VTi2CN2 (space group #107), Vac_V^{×}, 30-atom cell | vdW-DF-cx | density of states within about 0.4 eV of the Fermi level 0.342 states/eV per atom